First-principles data

[PET-MAD-S 1.6 (machine-learned potential)] tetragonal NbRuIr₂ intermetallic [P4/mmm, No. 123]: Voigt–Reuss–Hill shear modulus = 165.7 GPa, Young's modulus (Voigt–Reuss–Hill average) = 411.2 GPa, second-order elastic constant C11 = 413.0 GPa, second-order elastic constant C12 = 202.6 GPa, second-order elastic constant C13 = 181.9 GPa, second-order elastic constant C33 = 419.4 GPa
[RS-DDH+SOC] rhombohedral lanthanum scandium indium nitride (La₂Sc₃In₂N₇) [R3m, No. 160]: theoretical E_g = 1.18 eV
[r2SCAN+D3(BJ)] Pt2S2SeTe [Pm]: DOS near E_F (about ±0.2 eV) = 0.175 states/eV per atom
[PBEsol] orthorhombic NiPdAg₄ intermetallic [Pmmm, No. 47]: elastic-constant Debye temperature T_D = 272.4 K
[PET-OMAD-S (machine-learned potential)] trigonal Ga₃BP₃Sb [P3m1, No. 156]: K_0 = 78 GPa
[MACE-MPA-0 (machine-learned potential)] LuGeNO2 [Imma] (remark: without LO-TO splitting): highest optical phonon frequency at Γ = 706 cm-1
[PBEsol] rhombohedral YZrCo₃Al intermetallic [R3m, No. 160]: volume per atom = 14.6 Å³/atom
[MS0] Si3MoRu2 [P4/mmm]: volume per atom = 12.8 Å³/atom
[PBEsol] Ni5Al3 [Cmmm], +2% biaxial strain in the (100) plane, other dimensions held: DOS near E_F (about ±0.2 eV) = 0.523 states/eV per atom, E_strain = 10.88 meV atom⁻¹, mean in-plane stress σ_∥ (positive = tensile) = 7.162 GPa
[MACE-MPA-0 (machine-learned potential)] cubic TiNbAl₄ intermetallic [F4̄3m, No. 216]: volume per atom = 16.1 Å³/atom
[PBEsol] rhombohedral Cd₃Pb₂STe₄ [R3m, No. 160]: heat of formation = -0.30 eV atom⁻¹
[HSE06] AgLa2Y [I-4m2]: avg. Fermi velocity v_F = 2.763 10⁵ m/s
[PBEsol] orthorhombic TaIr intermetallic [Pnma, No. 62]: elastic-constant Debye temperature T_D = 295.1 K
[PBEsol] rhombohedral Sr₂PtAl intermetallic [R3m, No. 160]: min. optical phonon freq. at Γ (imag. as negative) = 70.02 cm-1
[HSE06] rhombohedral scandium gallium carbide (Sc₂GaC) [R3m, No. 160] (remark: without LO-TO splitting): highest optical phonon frequency at Γ = 543 cm-1
[PBEsol] cubic Ni₂CoGa intermetallic [F4̄3m, No. 216] (remark: doubtful: the cell is unstable against strain in DFT): second-order elastic constant C11 = 171.1 GPa, second-order elastic constant C12 = 211.5 GPa, second-order elastic constant C44 = 148.6 GPa